{"formula": "acetylacetone (enol) adsorbed on amorphous HfO2 with 6.7 OH per nm²", "case": "0.84 intact molecules per nm²", "xc": "RPA+rSE@PBEsol//r2SCAN+rVV10", "remark": "not checked against measurements; one small patch, and a learned potential made the glass", "E_slab+ads − E_slab − E_ads,free [eV]": -1.41}
{"formula": "CH3NH2/Ru(10-15)", "xc": "r2SCAN+rVV10//rev-vdW-DF2", "remark": "the same calculation in rev-vdW-DF2 missed its lab check", "chemisorption or physisorption energy (negative if bound) [eV]": -1.72, "formation energy referenced to gas-phase CH4, NH3 and H2 [eV]": -0.57}
{"formula": "SiI4 on an initially clean TiO2(101) surface, anatase polymorph", "case": "0.86 intact molecules per nm²", "xc": "HSE06-D3//r2SCAN+rVV10", "remark": "not checked against measurements; at best metastable, as a reacted form is lower in r2SCAN+rVV10", "E_slab+ads − E_slab − E_ads,free [eV]": -1.66}
{"formula": "Hf(OEt)4 adsorbed on Si(100)-(2×1), with one OH and one H on each dimer, and every OH on the same side of the row", "case": "0.42 intact molecules per nm²", "xc": "RPBE-D3//r2SCAN+rVV10", "remark": "not checked against measurements; partly dissociated, with a bond stretched by over 18%; counts from the monomer, though the vapour can be largely dimers; a bond of the surface opens", "E_slab+ads − E_slab − E_ads,free [eV]": -1.07}
{"formula": "WCl6 adsorbed on α-cristobalite SiO2(101) with 2.4 OSiMe3 and 2.4 OH per nm²", "case": "coverage 0.61 per nm², intact", "xc": "RPBE-D3//r2SCAN+rVV10", "remark": "not checked against measurements; one of several forms of this termination", "E_slab+ads − E_slab − E_ads,free [eV]": -0.52}
{"formula": "H2 adsorbed on Rh(111) precovered with 2.5 (Cp) per nm²", "case": "1.57 nm² cell", "xc": "optB88-vdW//rev-vdW-DF2", "remark": "the same calculation in rev-vdW-DF2 missed its lab check on clean surfaces; an adsorbed state may be short-lived", "chemisorption or physisorption energy (negative if bound) [eV]": -0.13}
{"formula": "cyclo[CH(SiH3)CHCHCHCH](ads) on Mo3Si(110), Si-terminated", "xc": "RPBE//rev-vdW-DF2", "remark": "the same calculation in rev-vdW-DF2 missed its lab check", "chemisorption or physisorption energy (negative if bound) [eV]": -0.65, "formation energy referenced to gas-phase SiH4, CH4 and H2 [eV]": 6.03}
{"formula": "SiH2Cl2 on β-Si3N4(0001) with surface coverages of 6.0 OH/nm² and 6.0 NH/nm²", "case": "0.67 intact molecules per nm²", "xc": "HSE06-D3//r2SCAN+rVV10", "remark": "not checked against measurements; the surface is metastable, as it has a lower form", "E_slab+ads − E_slab − E_ads,free [eV]": -0.48}